Calculated properties

formula & space group & theory & modulus of elasticity in shear [GPa] & E [GPa] \\
\hline
ordered InTe0.5S0.5 & P-6m2, #187 & r²SCAN+rVV10 & 15 & 38 \\
BaFe2(PO4)2 & P21/c & r²SCAN+U & 35 & 92 \\